{"compound": "trigonal Nb3WMn8", "space_group": "No. 156", "system": "neutral manganese antisite on the niobium site (Mn_Nb) (next to 12 Mn, 3 Nb and 1 W), 36-atom cell", "method": "PBEsol", "electronic DOS in a window of about ±0.4 eV centered on the Fermi energy [states/eV per atom]": 1.361, "spin polarisation near the Fermi level [%]": -4.56, "cell spin magnetic moment [μB]": 0.479, "largest on-site spin moment [μB]": 2.648}
{"compound": "AgSnBi", "space_group": "F-43m", "method": "r2SCAN", "electronic DOS in a window of about ±0.4 eV centered on the Fermi energy [states/eV per atom]": 0.358}